Calculated properties

LDA run on monoclinic GaAlAs2 (010) surface [Cm, no. 8], t_film = 4.0 Å finished: electron affinity = 3.81 eV
PBE run on monoclinic RuCoSi2 [P21, no. 4] finished: density of states within about 0.2 eV of the Fermi level = 0.378 states/eV per atom, spin polarisation near the Fermi level = -16.40 %, largest spin moment on one atom = 0.706 μB
PBE run on rhombohedral In2Ga2P3As [R3m, no. 160], Ge_{P} defect (site 1 of 3), 8.33% Ge doping (remark: doubtful) finished: net spin moment of the cell = 0.235 μB, largest spin moment on one atom = 0.017 μB
HSE03 run on SnSSe [P3m1], sheet, 1 layer (remark: doubtful) finished: ionization potential = 6.70 eV
PBEsol run on tetragonal BaCoFeAs2 (100) surface [I-4m2, no. 119], t_film = 7.7 Å (remark: doubtful) finished: work function = 3.50 eV
LDA run on In5AlN6 [P3m1], neutral N interstitial, 36-atom cell, from the pure elements (remark: doubtful: it includes the strain energy of another functional's geometry) finished: defect formation energy = 0.97 eV
PET-OMat-S (machine-learned potential) run on tetragonal AgAu [P4/mmm, no. 123] finished: volume = 17.8 Å³ per atom
r2SCAN run on Li3InGa, (11-20) film, about 9 Å thick, with Hg for the outermost In finished: work function = 3.71 eV